First-principles data

compound  case  theory  remark  core-level Hf 4f7/2 binding-energy shift (relative to the substrate's own line) [eV]
fluorinated monoclinic HfO2(001), with 7.6 bridging F per nm²  surface Hf atom (bonded to 4 O and 2 F, and to N of the adsorbate; 1.0 Å below the adsorbate-free surface's top heavy atom) beside intact adsorbed NH3, coverage 0.95 per nm²  HSE06 ΔSCF on r2SCAN+rVV10 geometries  its lab check passed, but had no case like this; one of several forms of this termination; the surface is metastable, as it has a lower form; less sure for a transition metal in a compound  0.04